Simulation summary

formula  symmetry  method  remark  enthalpy of formation [eV atom⁻¹]
AsSeO  I4/mmm  PBEsol  -  -0.40
HfTiSi₂C₄  P3m1  RPA@r²SCAN  -  -0.09
Lu₄SiGe₃O₁₄  R3̄m  PBEsol  -  -2.82
CuAl₆Ge₂  P6̄2m  HSE06  doubtful: it includes the strain energy of another functional's geometry  0.04
Ti₃WAu₂  P4/mmm  MACE-MPA-0 (machine-learned potential)  -  -0.30
Ru₃RhAl₄  Cmmm  r2SCAN  -  -0.85
HfZrNi4B4  Cmmm  HSE06  -  -0.62
VIrCo  P6₃/mmc  mBEEF  -  -0.41
Ag₂NiCu  P4/mmm  PET-OMat-S (machine-learned potential)  -  0.18
SrPtTe  I4₁md  SCAN+rVV10  -  -1.25
CoIr3Ni  Cm  PET-OMat-S (machine-learned potential)  -  0.00
CsRb₅OTe₂  Cm  r2SCAN  -  -1.20
Na₂GeBr₄  Cmmm  MS2  doubtful: it includes the strain energy of another functional's geometry  -1.26
Rb5ClI4  Immm  PET-MAD-S 1.6 (machine-learned potential)  -  -1.92
Pt3Ag2Cu  P-3m1  LDA  doubtful: it includes the strain energy of another functional's geometry  -0.06
LaAuGa2  R-3m  PET-MAD-S 1.6 (machine-learned potential)  -  -0.74
TiCoIrSn  I4̄m2  r2SCAN  -  -0.43
Hf₂ZrPbSe₈  P3m1  vdW-DF2  -  -1.02
TaRhPt₂  P4/mmm  TM  -  -0.67
CaLiScIn  F4̄3m  HSE06  -  -0.27
AgTi5  P-6m2  r2SCAN  -  0.05
TaRhNiCu  I4̄m2  PBEsol  -  -0.36
Fe₂GeS₄  I4̄2m  PBEsol  -  -0.34
C2H3CuClN  P21/m  optB86b-vdW  doubtful: it includes the strain energy of another functional's geometry  -0.10